C5H14N2O7Se2V (P2_1, #4) was studied in r2SCAN+rVV10, where its onset of opposite-spin states below the top of the valence band equals 2.01 eV and its energy separation between the spin-up and spin-down conduction band minima equals 0.12 eV.
Within r2SCAN+rVV10, C7H20Cl3CoN4O5 (Pc, #7) is found to have an energy spacing of the two uppermost valence bands of 0.00 eV.